Computed values

Compound	Symmetry	Functional	Formation enthalpy [eV atom⁻¹]
Re2MoTe6	P-6m2	r2SCAN+rVV10	0.03